Computed values

We ran rVV10 on BiSbAlS4Br (Cm) (remark: without LO-TO splitting) and found that its top zone-centre optical mode is 336 cm⁻¹. We ran HSE06+D3 on YClBr2 (C2/m) (+2.25% equibiaxial strain in (001)) (remark: without LO-TO splitting) and found that its top zone-centre optical mode is 257 cm⁻¹. We ran HSE06 on MnRhPtIn (F-43m) (remark: without LO-TO splitting) and found that its top zone-centre optical mode is 205 cm⁻¹. When MgZnSn (P63mc) is calculated with PET-MAD-S 1.6 (machine-learned potential) (remark: without LO-TO splitting), the top zone-centre optical mode is 206 cm⁻¹. When α-Ti (P63/mmc) is calculated with PET-OMat-S (machine-learned potential) (remark: without LO-TO splitting), the top zone-centre optical mode is 241 cm⁻¹. We ran LDA on Cu2CdSiSSe3 (Cm) (+1.6% uniaxial strain along [100]) (remark: without LO-TO splitting) and found that its top zone-centre optical mode is 459 cm⁻¹. When Ga2IrRuLu (I-4m2) is calculated with PBEsol (remark: without LO-TO splitting), the top zone-centre optical mode is 281 cm⁻¹. When ordered InP0.5Sb0.5 (P3m1) is calculated with r2SCAN (remark: without LO-TO splitting), the top zone-centre optical mode is 315 cm⁻¹. When ZrHfCS (R3m) is calculated with SevenNet-0 (machine-learned potential) (remark: without LO-TO splitting), the top zone-centre optical mode is 445 cm⁻¹. We ran MACE-MPA-0 (machine-learned potential) on RuNaO3 (P21/m) (remark: without LO-TO splitting) and found that its top zone-centre optical mode is 774 cm⁻¹. When Mg2LaCdP3 (P63/mmc) is calculated with HSE06 (remark: without LO-TO splitting), the top zone-centre optical mode is 413 cm⁻¹. We ran PBEsol on TaCu3S2Te2 (Cmm2) ([010] axis strained uniaxially by -3%) (remark: without LO-TO splitting) and found that its top zone-centre optical mode is 402 cm⁻¹. When niobium nitride (I41md) is calculated with PBEsol (remark: without LO-TO splitting), the top zone-centre optical mode is 586 cm⁻¹. We ran PBEsol on AlGaMgSeSTe2 (P1) ((010)-plane biaxial strain: +1.5%, cell clamped out of plane) (remark: without LO-TO splitting) and found that its top zone-centre optical mode is 389 cm⁻¹. We ran PBEsol on WVSiGe (Pmm2) (remark: without LO-TO splitting) and found that its top zone-centre optical mode is 403 cm⁻¹. When RuNb3CN2 (Immm) is calculated with PBEsol (remark: without LO-TO splitting), the top zone-centre optical mode is 736 cm⁻¹. We ran PBEsol on AlPt5Si (P4/mmm) (remark: without LO-TO splitting) and found that its top zone-centre optical mode is 386 cm⁻¹. We ran vdW-DF on HgP2 (P63/mmc) (remark: without LO-TO splitting) and found that its top zone-centre optical mode is 496 cm⁻¹. We ran vdW-DF-C09 on HfBaP2 (R-3m) (remark: without LO-TO splitting) and found that its top zone-centre optical mode is 322 cm⁻¹. When RhV (Pm-3m) is calculated with HSE06 (remark: without LO-TO splitting), the top zone-centre optical mode is 187 cm⁻¹. When KRhSe2 (R3m) (+3% biaxial strain in the (0001) plane, other dimensions held) is calculated with PBEsol (remark: without LO-TO splitting), the top zone-centre optical mode is 227 cm⁻¹. We ran PET-OMat-S (machine-learned potential) on In4NAs3 (R3m) ((0001)-plane biaxial strain: -2.4%, cell clamped out of plane) (remark: without LO-TO splitting) and found that its top zone-centre optical mode is 477 cm⁻¹. We ran PBEsol on titanium orthosilicate (I-4) (remark: without LO-TO splitting) and found that its top zone-centre optical mode is 1073 cm⁻¹. We ran PBEsol on ZnRh2TiLa (I-4m2) (keeping the LaTiPt2Zn lattice) (remark: without LO-TO splitting) and found that its top zone-centre optical mode is 231 cm⁻¹.